Calculations on cubic Pd(110) on top of orthorhombic Ag$_{3}$AsS$_{4}$(010) with r2SCAN+rVV10 yield a d$_{min}$ (film–substrate) of 2.28 Å and an interfacial dipole energy of -0.446 eV.

Calculations on the CuAu(101)/Al$_{2}$O$_{3}$(01$\bar{1}$2) (corundum type) interface with r2SCAN+rVV10 (remark: this method failed a lab check: a work of adhesion's change between two substrates) yield an interfacial cleavage energy of 0.940 J/m2, a work of adhesion (lesser of the work of separation and twice the metal surface energy) of 0.940 J/m2 and a contact angle (CA) of 109 deg.

Calculations on ordered PbTe$_{0.5}$Se$_{0.5}$ (R$\bar{3}$m) with HSE06 hybrid DFT yield a HSE06 minimum same-k energy spacing from the lowest conduction band to the next near the conduction band minimum (up to 5 eV) of 1.40 eV.

With r2SCAN+rVV10 with HSE06 band edges, we obtain for a tetragonal AlInP$_{2}$(112) [zincblende (110)]/monoclinic LaVO$_{4}$(010) stack a band offset VBM(AlInP$_{2}$) − VBM(LaVO$_{4}$) of 3.35 eV and a band offset CBM(AlInP$_{2}$) − CBM(LaVO$_{4}$) of 0.423 eV.

With r2SCAN+rVV10, we obtain for Fm-3m PbTe(100) on Aea2 Si2CN4(100) a work of separation (WoS) of 0.651 J/m2, a d$_{min}$ (film–substrate) of 2.38 Å and an interfacial dipole energy of -0.508 eV.

With r2SCAN+rVV10 with HSE06 band edges, we obtain for the cubic LiGa(111)/cubic Na$_{2}$Te(111) contact (remark: this method failed a lab check: a barrier's change between two metals on one substrate) an n-type Schottky barrier height of 0.790 eV and a p-type Schottky barrier height of 1.93 eV.

Calculations on orthorhombic FeAl$_{3}$Si$_{2}$(001) on top of tetragonal GeO$_{2}$(110) with r2SCAN+rVV10 yield a d$_{min}$ (film–substrate) of 1.89 Å and an interfacial dipole energy of -0.810 eV.

With r2SCAN+rVV10, we obtain for rhombohedral Mo$_{3}$Te$_{4}$(11$\bar{2}$0) on top of hexagonal MnAs(10$\bar{1}$0) a work of separation (WoS) of 0.467 J/m2, a d$_{min}$ (film–substrate) of 2.79 Å and a contact potential V$_{c}$ of 0.192 eV.

With r2SCAN+rVV10 with HSE06 band edges, we obtain for the hexagonal Mg(0001)/GaSe(0001) (P$\bar{6}$m2) contact (remark: this method failed a lab check: a barrier's change between two metals on one substrate) an n-type Schottky barrier height of 0.276 eV and a p-type Schottky barrier height of 1.50 eV.

Calculations on an a-Zr$_{0.6}$Be$_{0.4}$O$_{1.6}$/4H-SiC gate stack with r2SCAN meta-GGA (remark: a learned potential made the glass) yield a dielectric layer mass density of 4.48 g cm⁻³ and an electronic dielectric constant of the gate insulator of 3.96.

With r2SCAN+rVV10 with HSE06 band edges, we obtain for a rhombohedral SnSb$_{2}$Te$_{4}$(0001)/rhombohedral B(10$\bar{1}$1) stack a band offset VBM(SnSb$_{2}$Te$_{4}$) − VBM(B) of -0.109 eV and a band offset CBM(SnSb$_{2}$Te$_{4}$) − CBM(B) of -1.94 eV.

Calculations on tetragonal Zr$_{3}$Si(110) on top of cubic LaMg$_{2}$(110) with r2SCAN+rVV10 yield a work of separation (WoS) of 2.35 J/m2, a d$_{min}$ (film–substrate) of 2.81 Å and a contact potential V$_{c}$ of 0.115 eV.